Ir<sub>2</sub>CaGe<sub>2</sub> (space group I4/mmm) by r2SCAN+rVV10 -> volumetric mass density 10.68 g/cm3, energy relative to the most stable decomposition products -104 meV per atom, crystal binding energy relative to isolated atoms 5.83 eV/atom, electronic DOS g(E<sub>F</sub>) 0.25 per eV per atom
SnNa<sub>2</sub>Se<sub>3</sub> (space group Cc) by DD-r2SCANH with spin-orbit coupling -> E<sub>g</sub>^dir − E<sub>g</sub> (DD-r2SCANH) 0.00 eV
Ti3Ru2CuSb3 (space group Imm2) by DFT-HSE06 -> calculated min. direct gap 1.11 eV
KNb3O7 (space group I-4m2) by DFT-r2SCAN -> minimum ħω_p over polarizations 0.60 eV, solar-weighted absorptance of a planar surface 52 %, daylight transmittance at a film thickness of 200 nm 21 %
Zn<sub>3</sub>F<sub>7</sub> (space group Cmmm), wavelength: 633, thickness: 10 by PBEsol, for the best-conducting or the mean polarisation -> lowest plasmon energy for the electric field along the most conductive direction or averaged over directions 2.49 eV
PdTe (space group P4/nmm) by DFT-r2SCAN -> E<sub>form</sub> -0.2 eV/atom; vs experiment: PdTe (P63/mmc): formation enthalpy -39 kJ/mol (298 K)
AuCsSe<sub>2</sub> (space group P4/mbm) by DFT-r2SCAN -> ε<sub>inf</sub> 6.67
Sc2TaMoC4 (space group Imma) by DFT-r2SCAN -> calculated band gap E<sub>g</sub> 0.0 eV
Cs<sub>2</sub>H<sub>6</sub>TeO<sub>6</sub>Cl<sub>2</sub> (space group P2<sub>1</sub>/c) by DFT-r2SCAN -> volume 16 Å³ per atom
InOBr (space group P4/nmm) by vdW-DF3-opt2 -> volumetric mass density 5.98 g/cm3
alpha-B<sub>2</sub>O<sub>3</sub> (space group P3<sub>1</sub>21) by DFT-HSE06 -> calculated min. direct gap 8.72 eV
ReScB<sub>2</sub> (space group Pnma) by DFT-r2SCAN -> current spin polarization P (majority minus minority) 0.0 %, smallest principal plasma frequency 1.05 eV, highest Drude plasma frequency along any direction 1.48 eV, resistivity–mean free path product 86.9 10⁻¹⁶ Ω m², minimum ρλ over the transport axes 73.2 10⁻¹⁶ Ω m², ρ<sub>0λ</sub> along the worst transport axis 115.0 10⁻¹⁶ Ω m²
Sc2ZrTe3 (space group P63/mmc) by DFT-r2SCAN -> solar-weighted absorptance of a planar surface 44 %, −ε<sub>1</sub>/ε<sub>2</sub> at 633 nm 0.82, R at 633 nm 52 %, daylight transmission through a film of thickness 10 nm 70 %
ScCsBr<sub>3</sub> (space group P6<sub>3</sub>/mmc) by r2SCAN+rVV10 -> minimum ħω_p over polarizations 0.81 eV, solar-weighted absorptance of a planar surface 80 %, −ε<sub>1</sub>/ε<sub>2</sub> at 633 nm 0.00, R at 633 nm 6 %
Heusler AlHfPd<sub>2</sub> by r2SCAN+rVV10 -> volume 16 Å³ per atom
Pb2CdO2Cl2 (space group C2/m) by r2SCAN+rVV10 -> min. optical phonon freq. (Γ point) 59 cm^-1, wavenumber of the highest vibrational mode at the Brillouin zone center with TO–LO splitting 522 cm^-1, smallest principal static dielectric constant 9.28
K2PtBr4 (space group P4/mmm) by DFT-r2SCAN -> ε<sub>inf</sub> 3.03
GaCsSe<sub>3</sub> (space group P2<sub>1</sub>/c) by r2SCAN+rVV10 -> min. optical phonon freq. (Γ point) 25 cm^-1, wavenumber of the highest vibrational mode at the Brillouin zone center with TO–LO splitting 278 cm^-1
Y5In2As (space group Amm2) by DFT-r2SCAN -> E<sub>form</sub> -0.8 eV/atom
Ni2InSbO6 (space group R3) by derived from r2SCAN+U and from harmonic phonons (PBEsol) -> PBEsol harmonic phonon heat capacity per unit volume at 298 K 2.93 MJ/(m³·K)
AuK<sub>2</sub> (space group Pnma) by DFT-r2SCAN -> net magnetic moment μ 0.0 Bohr magnetons per atom
Al<sub>2</sub>CoTc<sub>4</sub>Ge (space group P4/mmm) by DFT-r2SCAN -> E<sub>form</sub> -0.3 eV/atom
LuSeF (space group Pmmn) by r2SCAN+D4 (remark: without LO-TO splitting) -> top zone-centre optical mode 367 cm^-1
MgSrHF<sub>3</sub> (space group Cmc2<sub>1</sub>) by DFT-HSE06 (remark: without LO-TO splitting) -> top zone-centre optical mode 1204 cm^-1